DFT results

PBE0-D3(BJ)//ωB97X-D3(BJ) predicts that gaseous GeMe2 (name: dimethylgermanium) (remark: not checked against measurements; a structure keeps a stray imaginary mode) has an ionisation energy (vertical) of 8.16 eV, an adiabatic IP of 7.73 eV, an E(neutral) − E(anion) with both at the neutral equilibrium geometry of 0.49 eV and an adiabatic electron affinity (AEA) of 0.58 eV.

ωB97M-V//ωB97X-D3(BJ) predicts that gaseous WCl(OH) (name: chloro(hydroxo)tungsten) (remark: not checked against measurements; a ground state's spin is unsure) has an ionisation energy (vertical) of 7.79 eV, an adiabatic IP of 7.72 eV, an E(neutral) − E(anion) with both at the neutral equilibrium geometry of 0.57 eV and an adiabatic electron affinity (AEA) of 1.13 eV.

r²SCAN-D4//ωB97X-D3(BJ) predicts that gaseous CF2CFCF2 (name: pentafluoroallyl radical) (remark: not checked against measurements) has an ionisation energy (vertical) of 8.02 eV, an E(neutral) − E(anion) with both at the neutral equilibrium geometry of -0.10 eV and an anion vertical electron detachment energy (VEDE) of 2.11 eV.

CCSD(T)//ωB97X-D3(BJ) gives gaseous TaOF (name: fluorooxotantalum) (remark: not checked against measurements) an ionisation energy (vertical) of 8.24 eV, an adiabatic IP of 8.17 eV, an E(neutral) − E(anion) with both at the neutral equilibrium geometry of 1.46 eV and an adiabatic electron affinity (AEA) of 1.69 eV.

B2GP-PLYP-D3(BJ)//ωB97X-D3(BJ) gives gaseous In(OSiH3) (name: (siloxo)indium) (remark: not checked against measurements) an ionisation energy (vertical) of 9.83 eV, an adiabatic IP of 9.32 eV, an E(neutral) − E(anion) with both at the neutral equilibrium geometry of 0.17 eV, an adiabatic electron affinity (AEA) of 0.29 eV and an anion vertical electron detachment energy (VEDE) of 0.43 eV.

r²SCAN-D4//ωB97X-D3(BJ) gives gaseous ZnMe(NSi2H6) (name: (disilylamido)(methyl)zinc) (remark: not checked against measurements) an ionisation energy (vertical) of 8.91 eV, an adiabatic IP of 8.51 eV, an adiabatic electron affinity (AEA) of 0.28 eV and an anion vertical electron detachment energy (VEDE) of 1.51 eV.

B2GP-PLYP-D3(BJ)//ωB97X-D3(BJ) gives gaseous TeMe(SMe) (name: (methanethiolato)(methyl)tellurium) (remark: not checked against measurements) an ionisation energy (vertical) of 8.08 eV, an adiabatic IP of 7.58 eV, an adiabatic electron affinity (AEA) of 0.58 eV and an anion vertical electron detachment energy (VEDE) of 1.46 eV.

PBE0-D3(BJ)//ωB97X-D3(BJ) gives gaseous Al(iPr)2 (name: diisopropylaluminium) (remark: not checked against measurements) an ionisation energy (vertical) of 6.68 eV, an E(neutral) − E(anion) with both at the neutral equilibrium geometry of 0.62 eV, an adiabatic electron affinity (AEA) of 0.95 eV and an anion vertical electron detachment energy (VEDE) of 1.18 eV.

PBE0-D3(BJ)//ωB97X-D3(BJ) predicts that gaseous GeF2Br2 (name: dibromodifluorogermane) has an ionisation energy (vertical) of 11.26 eV.

B2GP-PLYP-D3(BJ)//ωB97X-D3(BJ) gives gaseous TiCl3(acac) (name: (acetylacetonato)trichlorotitanium) (remark: not checked against measurements) an ionisation energy (vertical) of 9.63 eV, an adiabatic IP of 9.04 eV, an E(neutral) − E(anion) with both at the neutral equilibrium geometry of 1.59 eV, an adiabatic electron affinity (AEA) of 2.13 eV and an anion vertical electron detachment energy (VEDE) of 2.59 eV.

ωB97M-V//ωB97X-D3(BJ) gives gaseous Ta(NEt)I3 (name: (ethylimido)triiodotantalum) (remark: not checked against measurements) an ionisation energy (vertical) of 9.12 eV, an adiabatic IP of 8.91 eV and an adiabatic electron affinity (AEA) of 1.84 eV.

PBE0-D3(BJ)//ωB97X-D3(BJ) predicts that gaseous GeCl2Br2 (name: dibromodichlorogermane) has an ionisation energy (vertical) of 10.71 eV.

PBE0-D3(BJ)//ωB97X-D3(BJ) gives gaseous BCl(PH3) (name: chloro(phosphine)boron) (remark: not checked against measurements; a ground state's spin is unsure; the neutral has a lower form) an ionisation energy (vertical) of 8.81 eV, an adiabatic IP of 6.68 eV and an adiabatic EA with rearrangement of the anion of 3.36 eV.

PBE0-D3(BJ)//ωB97X-D3(BJ) gives gaseous Fe(OH)(Me-amd) (name: (N,N'-dimethylacetamidinato)(hydroxo)iron) (remark: not checked against measurements) an ionisation energy (vertical) of 7.13 eV, an adiabatic IP of 6.97 eV, an adiabatic EA with rearrangement of the anion of 0.14 eV and an anion VDE (rearranged anion structure) of 0.88 eV.

CCSD(T)//ωB97X-D3(BJ) gives gaseous AsO2H (name: hydridodioxoarsenic) (remark: not checked against measurements) an ionisation energy (vertical) of 11.92 eV, an adiabatic IP of 11.48 eV, an E(neutral) − E(anion) with both at the neutral equilibrium geometry of 0.60 eV, an adiabatic electron affinity (AEA) of 1.95 eV and an anion vertical electron detachment energy (VEDE) of 2.90 eV.

r²SCAN-D4//ωB97X-D3(BJ) gives gaseous GaOCl (name: chlorooxogallium) (remark: not checked against measurements) an ionisation energy (vertical) of 10.33 eV, an adiabatic IP of 10.10 eV, an E(neutral) − E(anion) with both at the neutral equilibrium geometry of 0.82 eV, an adiabatic electron affinity (AEA) of 1.88 eV and an anion vertical electron detachment energy (VEDE) of 2.96 eV.

PBE0-D3(BJ)//ωB97X-D3(BJ) predicts that gaseous GeClI (name: chloroiodogermylene) has an ionisation energy (vertical) of 9.44 eV.

ωB97M-V//ωB97X-D3(BJ) predicts that gaseous BiBr2 (name: bismuth dibromide) (remark: not checked against measurements) has an ionisation energy (vertical) of 8.22 eV, an adiabatic IP of 8.16 eV, an E(neutral) − E(anion) with both at the neutral equilibrium geometry of 2.13 eV, an adiabatic electron affinity (AEA) of 2.48 eV and an anion vertical electron detachment energy (VEDE) of 3.56 eV.

B2GP-PLYP-D3(BJ)//ωB97X-D3(BJ) predicts that gaseous CdMe (name: methylcadmium) (remark: not checked against measurements) has an ionisation energy (vertical) of 7.06 eV, an adiabatic IP of 7.01 eV, an E(neutral) − E(anion) with both at the neutral equilibrium geometry of 0.81 eV, an adiabatic electron affinity (AEA) of 0.91 eV and an anion vertical electron detachment energy (VEDE) of 0.94 eV.

CCSD(T)//ωB97X-D3(BJ) gives gaseous AlMe(NHtBu) (name: (tert-butylamido)(methyl)aluminium) (remark: not checked against measurements) an ionisation energy (vertical) of 7.01 eV, an adiabatic IP of 5.90 eV, an E(neutral) − E(anion) with both at the neutral equilibrium geometry of 0.71 eV, an adiabatic electron affinity (AEA) of 1.06 eV and an anion vertical electron detachment energy (VEDE) of 1.31 eV.

ωB97M-V//ωB97X-D3(BJ) gives gaseous GeCl3(OMe) (name: trichloro(methoxy)germane) (remark: not checked against measurements) an ionisation energy (vertical) of 11.13 eV, an adiabatic IP of 10.25 eV, an E(neutral) − E(anion) with both at the neutral equilibrium geometry of 0.08 eV, an adiabatic electron affinity (AEA) of 1.63 eV and an anion vertical electron detachment energy (VEDE) of 3.35 eV.

r²SCAN-D4//ωB97X-D3(BJ) predicts that gaseous Si(OMe)3(O2CH) (name: (formato)trimethoxysilane) (remark: not checked against measurements) has an ionisation energy (vertical) of 9.56 eV and an adiabatic IP of 9.19 eV.

B2GP-PLYP-D3(BJ)//ωB97X-D3(BJ) gives gaseous OsH3 (name: osmium trihydride) (remark: not checked against measurements) an ionisation energy (vertical) of 8.70 eV, an adiabatic IP of 8.43 eV and an E(neutral) − E(anion) with both at the neutral equilibrium geometry of 0.87 eV.

B2GP-PLYP-D3(BJ)//ωB97X-D3(BJ) predicts that gaseous InBr2 (name: indium dibromide) (remark: not checked against measurements) has an ionisation energy (vertical) of 8.68 eV, an adiabatic IP of 7.81 eV, an E(neutral) − E(anion) with both at the neutral equilibrium geometry of 2.72 eV, an adiabatic electron affinity (AEA) of 3.32 eV and an anion vertical electron detachment energy (VEDE) of 3.68 eV.

B2GP-PLYP-D3(BJ)//ωB97X-D3(BJ) gives gaseous NiClBr (name: bromochloronickel) (remark: not checked against measurements) an ionisation energy (vertical) of 10.98 eV and an adiabatic electron affinity (AEA) of 3.50 eV.

ωB97M-V//ωB97X-D3(BJ) predicts that gaseous Co(SiH3)(CO) (name: carbonyl(silyl)cobalt) (remark: not checked against measurements; spin-contaminated) has an ionisation energy (vertical) of 8.64 eV, an adiabatic IP of 7.52 eV and an E(neutral) − E(anion) with both at the neutral equilibrium geometry of 1.02 eV.

ωB97M-V//ωB97X-D3(BJ) gives gaseous W(OMe)3 (name: trimethoxotungsten) (remark: not checked against measurements) an ionisation energy (vertical) of 6.34 eV, an adiabatic IP of 5.41 eV, an adiabatic electron affinity (AEA) of 0.23 eV and an anion vertical electron detachment energy (VEDE) of 0.60 eV.

PBE0-D3(BJ)//ωB97X-D3(BJ) predicts that gaseous PdCl (name: palladium monochloride) (remark: not checked against measurements) has an ionisation energy (vertical) of 9.71 eV, an adiabatic IP of 9.67 eV, an E(neutral) − E(anion) with both at the neutral equilibrium geometry of 1.88 eV, an adiabatic electron affinity (AEA) of 1.89 eV and an anion vertical electron detachment energy (VEDE) of 1.94 eV.

PBE0-D3(BJ)//ωB97X-D3(BJ) gives gaseous Ru(EtCp)(CO)2 (name: dicarbonyl(ethylcyclopentadienyl)ruthenium) (remark: not checked against measurements) an ionisation energy (vertical) of 7.01 eV, an AIE (cation rearranges) of 6.68 eV, an E(neutral) − E(anion) with both at the neutral equilibrium geometry of 1.24 eV, an adiabatic electron affinity (AEA) of 1.73 eV and an anion vertical electron detachment energy (VEDE) of 2.21 eV.

r²SCAN-D4//ωB97X-D3(BJ) gives gaseous NbOF3 (name: trifluorooxoniobium) (remark: not checked against measurements) an ionisation energy (vertical) of 12.78 eV, an adiabatic IP of 11.93 eV, an E(neutral) − E(anion) with both at the neutral equilibrium geometry of 0.15 eV, an adiabatic electron affinity (AEA) of 1.03 eV and an anion vertical electron detachment energy (VEDE) of 1.96 eV.

r²SCAN-D4//ωB97X-D3(BJ) predicts that gaseous TeBr (name: tellurium monobromide) (remark: not checked against measurements) has an ionisation energy (vertical) of 8.61 eV, an adiabatic IP of 8.60 eV, an E(neutral) − E(anion) with both at the neutral equilibrium geometry of 2.11 eV, an adiabatic electron affinity (AEA) of 2.25 eV and an anion vertical electron detachment energy (VEDE) of 2.28 eV.

CCSD(T)//ωB97X-D3(BJ) predicts that gaseous PMe (name: methylphosphorus) (remark: not checked against measurements) has an ionisation energy (vertical) of 9.07 eV, an adiabatic IP of 8.89 eV, an E(neutral) − E(anion) with both at the neutral equilibrium geometry of 0.52 eV, an adiabatic electron affinity (AEA) of 0.60 eV and an anion vertical electron detachment energy (VEDE) of 0.59 eV.